| Formula | Theory | Shortest adatom–Cu bond length at the saddle point of the hop with the lowest activation energy [Å] | Adatom height at the transition state of the easiest hop, relative to the clean surface's outermost atom [Å] | net Bader charge at the saddle point of the lowest-energy hopping path [e] | Absolute value of the Hirshfeld-projected spin moment on the adatom, easiest-hop TS [μ_B] |
|---|---|---|---|---|---|
| single adsorbed molybdenum atom on (110)-oriented copper strained 3% in biaxial tension | r2SCAN+rVV10 | 2.47 | 1.33 | 0.40 | 3.72 |